DFT results

PbCdSTe in R3m, rhombohedral | r2SCAN | formation energy -0.5 eV per atom
ZrTiSi₄ in Amm2, orthorhombic, 1 + 1 superlattice | r2SCAN | mean distance from Zr to its 10 nearest neighbours 2.806 Å
NbMoB₄ in P6/mmm, hexagonal, 2 + 2 superlattice | PBEsol | calculated band gap 0.0 eV
ZrSeHI, sheet, two layers, turned 180°, Se over H | r2SCAN (remark: doubtful) | electron affinity 2.6 eV
AgScS₂ in I4̄2d, tetragonal | HSE06 | formation energy -1.3 eV per atom
BaPt₂CuAgAu in Pma2, orthorhombic, 2 + 2 superlattice | r2SCAN | density of states within about 0.4 eV of the Fermi level 0.332 states/eV per atom
EuCuSeF in P4/nmm, tetragonal | HSE06 | largest spin moment on one atom 6.714 μB
Ca2In2S5, sheet, two layers, parallel, S over In | r²SCAN+D3(BJ) | calculated band gap 1.2 eV
Co₆NiPt in P4/mmm, tetragonal, 2 + 2 superlattice | HSE06 | density of states within about 0.4 eV of the Fermi level 0.422 states/eV per atom | spin polarisation near the Fermi level -53.66 % | largest spin moment on one atom 2.128 μB
CaPd₂SnSi in I4mm, tetragonal | PBEsol+DMFT | largest lasting moment of a d shell in the paramagnet 0.014 μB | largest instantaneous moment of a d shell 0.684 μB | mass enhancement of the quasiparticles 1.010
TiCo₂As₂ in P3̄m1, trigonal | RPA@r²SCAN | formation energy -0.4 eV per atom
CeCoSiH in P4/nmm, tetragonal | AM05 (remark: doubtful: it includes the strain energy of another functional's geometry) | formation energy -0.7 eV per atom